{"compound": "a-SiBCN containing 8 at.% H (Si28B24N54C8H10 cell)", "system": "reaction B-C + NH3 → B-NH2 + H-C of one molecule with one B-C bond, arithmetic mean across 3 typical bonds", "method": "PBE0-D3(BJ) on r2SCAN+rVV10 geometries", "remark": "the same calculation in r2SCAN+rVV10 missed its lab check on reaction energies; the glass is a bond-switching model; this glass's gap and easiest reactions may be those of defects", "reaction energy relative to the gas-phase molecule and the pristine glass (negative = exothermic) [eV]": -0.22}
{"compound": "elementary step SiHCl* → SiCl* + H* on Si-terminated MoSi2(10-11) (hexagonal phase)", "method": "optB88-vdW//rev-vdW-DF2", "remark": "not checked against measurements", "reaction energy with each species adsorbed separately [eV]": -0.37}
{"compound": "splitting of CH3C(C)CHCCH2* into co-products CH3C(C)CH* and CH2C* on the (0001) face of ruthenium", "method": "optB88-vdW//rev-vdW-DF2", "remark": "not checked against measurements", "reaction energy with each species adsorbed separately [eV]": -0.14}
{"compound": "clean (110) facet of W", "system": "reaction Mo(CO)6 → Mo(CO)5* + CO* at a full inhibitor layer of benzotriazole (bound by benzotriazole → C6H5N3*; 2.0 per nm²), in-plane cell area 1.48 nm²", "method": "optB88-vdW//r2SCAN+rVV10", "remark": "not checked against measurements", "reaction energy from the separated reactants to the adsorbed products [eV]": -1.75}